As2SSe2 (space group R-3m), 2D sheet, 3 monolayers by PBEsol+D3(BJ) -> ionization energy 5.0 eV
WSTe (space group Pm), 2D sheet, 2 monolayers by HSE06+D3 -> ionization energy 5.2 eV
Ca2Hf3O8 (space group C2/m), (100) surface plane, 15.7 Å thick by PBEsol -> ionization energy 4.4 eV
MgSnGe2O6 (space group C2/c), (001) surface, 5.4 Å film by HSE06 -> ionization energy 7.0 eV
Cs2CuAuBr6 (space group I4/mmm), (100) surface plane, 11.3 Å thick by HSE06 -> ionization energy 6.4 eV
In2HfCl2Br4 (space group C2/m), (001) surface plane, 17.9 Å thick by vdW-DF-cx -> ionization energy 6.5 eV
GaAl4P4As (space group Cm), (010) surface plane, 5.8 Å thick by WC -> ionization energy 5.4 eV
KCuTe (space group P6_3/mmc), (11-20) surface plane, 4.4 Å thick by HSE12s -> ionization energy 4.7 eV